Computed values

When a single oxygen vacancy with an added NH unit near the amorphous SiO₂/amorphous InGaZnO₄ heterointerface (d_int = 6.4 Å (in a-InGaZnO₄, from interface #1)) is calculated with HSE06 (remark: one site in one model; the passivant doesn't stay bonded at the defect; this method missed its lab check), the isotropic hyperfine coupling constant A_iso of the 14N nucleus with the most spin density, charge state +4 is 19.1 MHz.
When V_O with added N near the a-Al₂O₃/a-InGaZnO₄ interface (d_int = 1.5 Å (in a-InGaZnO₄, from interface #1)) is calculated with HSE06 (remark: one site in one model; this method missed its lab check), the isotropic hyperfine coupling constant A_iso of the 14N nucleus with the most spin density, charge state 0 is 29.0 MHz.
We ran HSE06 on an O vacancy with 2 N in place of 2 O beside it near the interface of amorphous HfO2 on amorphous In2O3 (2.0 Å into the amorphous HfO2 from interface 1) (remark: one site in one model; this method missed its lab check) and found that its isotropic hyperfine coupling constant A_iso of the 14N nucleus with the most spin density, charge state +1 is 22.6 MHz.
When V_O with added N near the a-HfO₂/a-InGa₃Zn₂O₈ interface (d_int = 0.7 Å (in a-InGa₃Zn₂O₈, from interface #1)) is calculated with HSE06 (remark: one site in one model; this method missed its lab check), the isotropic hyperfine coupling constant A_iso of the 14N nucleus with the most spin density, charge state +4 is 49.9 MHz.
When V_O with added N near the a-Al₂O₃/a-In₃GaZn₂O₈ interface (d_int = 0.4 Å (in a-In₃GaZn₂O₈, from interface #1)) is calculated with HSE06 (remark: one site in one model; this method missed its lab check), the isotropic hyperfine coupling constant A_iso of the 14N nucleus with the most spin density, charge state +1 is 18.4 MHz.
We ran HSE06 on V_O with added N near the a-Al₂O₃/a-InGa₃Zn₂O₈ interface (d_int = 1.1 Å (in a-InGa₃Zn₂O₈, from interface #1)) (remark: one site in one model; this method missed its lab check) and found that its isotropic hyperfine coupling constant A_iso of the 14N nucleus with the most spin density, charge state 0 is 32.7 MHz.